Compound; Case; Functional; Remark; Result
shorted capacitor of tetragonal (P42/nmc) ZrO2 (100) between O-ended IrO2(100) electrodes; 8 cation planes thick, clamped to the polar phase's lattice, pseudocubic indices, fourfold axis in the plane along the polar phase's long axis, rutile IrO2 strained to fit the film, single domain; spin-polarized r2SCAN+rVV10 on geometries relaxed without spin; the same calculation in HSE06 missed its lab check; "Schottky barrier for electrons, averaged over the two electrodes 2.46 eV; mean Schottky barrier for holes at the two interfaces 2.08 eV"
a shorted capacitor of wurtzite Al0.67Sc0.33N (0001) between Mo(110) electrodes; 8 cation planes thick, ordered alloy with zigzag chains of the rarer cation, bcc Mo strained to fit the film, single domain, with In in place of all the outermost cations at its top interface, polarized away from the top interface; RPBE on r2SCAN+rVV10 geometries; "the same calculation in HSE06 missed its lab check; an interface reacted"; "conduction-band offset from the electrode Fermi level (P away from the interface) 1.29 eV; conduction-band offset from the electrode Fermi level (P toward the interface) 1.20 eV; hole Schottky barrier height with polarization pointing away from the interface 1.57 eV; p-type SBH (polarization into the interface) 1.65 eV"
MFM capacitor at 0 V (ferroelectric: tetragonal P4mm PbTiO₃ (001), both electrodes: Pt (001)); film of 17 cation planes ending in PbO, fcc Pt taking the film's in-plane lattice, abrupt single-domain model, one complete Ba layer replacing the outermost cations at the top interface, top interface at the head of P; r2SCAN+rVV10; "the same calculation in HSE06 missed its lab check; carriers spilled into the film in r2SCAN+rVV10, so barriers and fields reflect a pinned band edge, not the interface"; "conduction-band offset from the electrode Fermi level (P away from the interface) 1.17 eV; conduction-band offset from the electrode Fermi level (P toward the interface) -0.07 eV; hole Schottky barrier height with polarization pointing away from the interface 0.82 eV; p-type SBH (polarization into the interface) 2.06 eV"
polar Pca2_1 Hf₀.₅Zr₀.₅O₂(001) slab between the Ti faces of two TiN(111) electrodes shorted together; ordered alloy slab spanning 8 cation planes, NaCl-structure TiN constrained to the film's in-plane lattice, one domain, abrupt interfaces, 1/2 extra hydrogen per outermost cation at the top interface, P referenced to cubic fluorite and pointing at that interface; spin-polarized r2SCAN+rVV10 on geometries relaxed without spin; the same calculation in HSE06 missed its lab check; "conduction-band offset from the electrode Fermi level (P away from the interface) 1.00 eV; conduction-band offset from the electrode Fermi level (P toward the interface) 1.46 eV; hole Schottky barrier height with polarization pointing away from the interface 3.63 eV; p-type SBH (polarization into the interface) 3.17 eV"
wurtzite AlN(0001) sandwiched between short-circuited Ru(0001) electrodes; 8 cation planes thick, hcp Ru strained to fit the film, abrupt single-domain model, with 1/3 N removed for each outermost cation at its top interface, polarized away from the top interface; r2SCAN+rVV10; the same calculation in HSE06 missed its lab check; "conduction-band offset from the electrode Fermi level (P away from the interface) 2.39 eV; conduction-band offset from the electrode Fermi level (P toward the interface) 3.17 eV; hole Schottky barrier height with polarization pointing away from the interface 2.56 eV; p-type SBH (polarization into the interface) 1.77 eV"
shorted capacitor of polar (Pca21) Hf0.5Zr0.5O2 (001) on Ti-ended TiN(111) and under Ir(111); 8 cation planes thick, ordered alloy, rock-salt TiN and fcc Ir strained to fit the film, abrupt single-domain model, polarization counted from cubic fluorite, polarized toward the top interface; LDA on r2SCAN+rVV10 geometries; "the same calculation in HSE06 missed its lab check; the top electrode is strained by up to 6.9%"; "conduction-band offset from the electrode Fermi level (P away from the interface) 0.93 eV; conduction-band offset from the electrode Fermi level (P toward the interface) 2.54 eV; hole Schottky barrier height with polarization pointing away from the interface 3.11 eV; p-type SBH (polarization into the interface) 1.50 eV"
WSi₂(110)/w-Al₀.₈₆B₀.₁₄N(0001)/WSi₂(110) heterostructure under short-circuit boundary conditions; 8 cation planes thick, ordered alloy with zigzag chains of the rarer cation, tetragonal WSi2 strained to fit the film, single domain; RPBE on r2SCAN+rVV10 geometries; "the same calculation in HSE06 missed its lab check; an interface reacted"; "conduction-band offset from the electrode Fermi level (P away from the interface) 2.66 eV; conduction-band offset from the electrode Fermi level (P toward the interface) 2.20 eV; hole Schottky barrier height with polarization pointing away from the interface 1.84 eV; p-type SBH (polarization into the interface) 2.29 eV"
a shorted capacitor of polar (Pca21) ZrO2 (001) between W(110) electrodes; 8 cation planes thick, bcc W strained to fit the film, abrupt single-domain model, polarization counted from cubic fluorite, with 1/2 O added and 1/2 H added for each outermost cation at its top interface, polarized toward the top interface; PBEsol with a finer k-mesh on r2SCAN+rVV10 geometries; the same calculation in HSE06 missed its lab check; "conduction-band offset from the electrode Fermi level (P away from the interface) 1.29 eV; conduction-band offset from the electrode Fermi level (P toward the interface) 1.11 eV; hole Schottky barrier height with polarization pointing away from the interface 2.57 eV; p-type SBH (polarization into the interface) 2.75 eV"
zero-bias (short-circuit) FE-Hf₀.₅Zr₀.₅O₂(001) (Pca2_1) capacitor with two LaO-terminated LaNiO₃(001) contacts; 8 cation planes thick, ordered alloy, cubic perovskite LaNiO3 strained to fit the film, abrupt single-domain model, polarization counted from cubic fluorite; self-consistent HSE06 on r2SCAN+rVV10 geometries; "the same calculation in HSE06 missed its lab check; the electrode is strained by up to 6.2%; an electrode reconstructed; a hybrid is unreliable in the metal"; "conduction-band offset from the electrode Fermi level (P away from the interface) 3.28 eV; conduction-band offset from the electrode Fermi level (P toward the interface) 2.51 eV; hole Schottky barrier height with polarization pointing away from the interface 2.45 eV; p-type SBH (polarization into the interface) 3.22 eV"
a shorted capacitor of wurtzite Al0.67Sc0.33N (0001) between Pt(111) electrodes; 8 cation planes thick, ordered alloy with zigzag chains of the rarer cation, fcc Pt strained to fit the film, abrupt single-domain model, with Al in place of the metal of the electrode's first plane at its top interface, polarized toward the top interface; HSE06 band edges on the r2SCAN+rVV10 line-up; "this method missed its lab check; an electrode reconstructed"; "conduction-band offset from the electrode Fermi level (P away from the interface) 2.11 eV; conduction-band offset from the electrode Fermi level (P toward the interface) 1.72 eV; hole Schottky barrier height with polarization pointing away from the interface 2.01 eV; p-type SBH (polarization into the interface) 2.40 eV"
a shorted capacitor of tetragonal (P4mm) BaTiO3 (001) between Al(001) electrodes; 16 cation planes thick, ending in TiO2 below and BaO above, fcc Al strained to fit the film, started as one domain, polarized away from the top interface; HSE06 band edges on the r2SCAN+rVV10 line-up; "this method missed its lab check; an electrode reconstructed; carriers spilled into the film in r2SCAN+rVV10, so barriers and fields reflect a pinned band edge, not the interface"; "conduction-band offset from the electrode Fermi level (P away from the interface) -0.02 eV; conduction-band offset from the electrode Fermi level (P toward the interface) 0.27 eV; hole Schottky barrier height with polarization pointing away from the interface 3.34 eV; p-type SBH (polarization into the interface) 3.05 eV"
wurtzite Zn₀.₆₇Mg₀.₃₃O(0001) sandwiched between short-circuited N-terminated MoN(0001) electrodes; film thickness: 8 cation planes, alloy order: zigzag minority-cation chains, electrodes: NiAs-type MoN strained to the film, interfaces: abrupt, single domain; HSE06 band edges on the r2SCAN+rVV10 line-up; "this method missed its lab check; an electrode reconstructed; carriers spilled into the film in r2SCAN+rVV10, so barriers and fields reflect a pinned band edge, not the interface"; "conduction-band offset from the electrode Fermi level (P away from the interface) 2.64 eV; conduction-band offset from the electrode Fermi level (P toward the interface) 2.13 eV; hole Schottky barrier height with polarization pointing away from the interface 0.84 eV; p-type SBH (polarization into the interface) 1.34 eV"